Computed values

[PBEsol] Al2AsBi (R3m): formation energy from the elements = -0.10 eV per atom
[MACE-MPA-0+D3(BJ) (machine-learned potential)] monoclinic ordered Sn0.75Ge0.25Se2 (P2/m): formation energy from the elements = -0.35 eV per atom
[rev-vdW-DF2] tetragonal ordered GeTe0.5S0.5 (P4/mmm): V/N = 24.4 Å^3/atom
[r²SCAN+D3(BJ)] tetragonal LaLuAl2O6 (I-42m), P = 1.5 GPa: computed minimum vertical band gap = 4.364 eV